DFT results

Within DFT-r2SCAN, Mo2Co3Ir3 in Pm is found to have a resistivity times mean free path along worst axis of 27.3 ×10⁻¹⁶ Ω m².
Within DFT-r2SCAN, Fe2Mn in Immm is found to have a resistivity times mean free path along worst axis of 18.1 ×10⁻¹⁶ Ω m².
Within DFT-r2SCAN, AuEu in Pnma is found to have an elastic constant (C11) of 65.8 GPa, an elastic constant (C12) of 45.5 GPa, an elastic constant (C13) of 33.8 GPa, an elastic constant (C22) of 80.4 GPa, an elastic constant (C23) of 44.4 GPa and an elastic constant (C33) of 79.8 GPa.
LaBi2O4F in P4/mmm was studied in r2SCAN shifted to the HSE06 gap, where its refractive index at long wavelengths equals 2.17, its electronic permittivity equals 4.72, its refractive index at 589 nm equals 2.28, its birefringence at long wavelengths equals 0.012, its birefringence at 589 nm equals 0.034 and its onset of direct absorption at 1 per μm equals 2.54 eV.
Ca2Rh2Al3 in C2/m was studied in DFT-r2SCAN, where its elastic constant (C46) equals 3.8 GPa.
Within r2SCAN+rVV10, C15H15F3N2O2S in P-1 is found to have a field gradient Vzz (S) of 21.0 ×10²¹ V/m², a field gradient's asymmetry (S) of 0.57, a quadrupole coupling size (S) of 35.3 MHz and a highest NQR line (S) of 18.6 MHz.
Rh3Sr2Si in R-3m was studied in DFT-r2SCAN, where its plasma frequency equals 4.18 eV, its rms Fermi velocity equals 5.17 ×10⁵ m/s, its resistivity times mean free path equals 16.0 ×10⁻¹⁶ Ω m², its lowest plasma frequency equals 3.84 eV, its highest plasma frequency equals 4.79 eV and its resistivity times mean free path along best axis equals 12.0 ×10⁻¹⁶ Ω m².
Within DFT-r2SCAN, InBaSi in P63/mmc is found to have a colour CIELAB (L*) of 71, a colour CIELAB (a*) of 2, a colour CIELAB (b*) of 0.00 and a colour CIELAB (C*) of 2.
Within DFT-r2SCAN, AlTa4B in P4/mcc is found to have a shear modulus of 136 GPa, a Young's modulus of 336 GPa, a Poisson ratio of 0.24, a density of 13.8 g/cm³, a hydrostatic bulk modulus of 215 GPa and a universal anisotropy index of 0.27.
Within r2SCAN+U+rVV10, CrSrCs2Cl6 in I4/mmm is found to have an energy above hull of 27 meV/atom and a density of 3.39 g/cm³.
Co2CeCs2O6 in R-3m was studied in r2SCAN+U shifted to the HSE06 gap, where its refractive index at 589 nm (across c) equals 2.18 and its refractive index at 589 nm (along c) equals 1.85.
SnAlRu2 in Fm-3m was studied in DFT-r2SCAN, where its interband ε2 (3 eV) equals 11 and its interband ε2 (5 eV) equals 4.9.
InCu2SrS4 in I-42m was studied in DFT-r2SCAN, where its mean Bader basin volume (Sr) equals 18.1 Å³, its mean Bader basin volume (Cu) equals 15.2 Å³, its mean Bader basin volume (In) equals 16.8 Å³ and its mean Bader basin volume (S) equals 25.5 Å³.
Within DFT-r2SCAN, AlRuNiY2 in Imm2 is found to have a nearest neighbours (Ni–Al) of 2.49 Å, a nearest neighbours (Ru–Al) of 2.54 Å and a nearest neighbours (Y–Ni) of 2.90 Å.
Within DFT-r2SCAN, RbTbO2 in R-3m is found to have an energy of formation of -2.95 eV per atom.
Within r2SCAN+rVV10, SnAu2SrS4 in I222 is found to have a volume of 24.9 Å³ per atom.